compound & symmetry & case & method & result \\
\hline
rock-salt indium(III) nitride & Fm$\bar{3}$m, cubic & on the lattice of HfN & DFT (PBEsol) & Voigt–Reuss–Hill shear modulus 140.8 GPa; Young's modulus (Voigt–Reuss–Hill average) 362.8 GPa; elastic modulus C$_{11}$ 482.2 GPa; elastic modulus C$_{12}$ 187.8 GPa; elastic modulus C$_{44}$ 136.7 GPa \\
CsCl-type RhMg & Pm$\bar{3}$m, cubic & - & PET-MAD-S 1.6 (machine-learned potential) & Voigt–Reuss–Hill shear modulus 69.23 GPa; Young's modulus (Voigt–Reuss–Hill average) 172.8 GPa; elastic modulus C$_{11}$ 190.6 GPa; elastic modulus C$_{12}$ 75.86 GPa; elastic modulus C$_{44}$ 78.50 GPa; ν$_H$ 0.248 \\